DFT results

dissociative electron ionisation of isolated Rh(SiH$_{3}$)(CO)$_{2}$ (products: Rh(CO)$_{2}$, SiH$_{3}$⁺, 2 e⁻)
functional: B2GP-PLYP-D3(BJ)//ωB97X-D3(BJ)
remark: not checked against measurements
thermochemical reaction threshold ΔE(0 K): 11.05 eV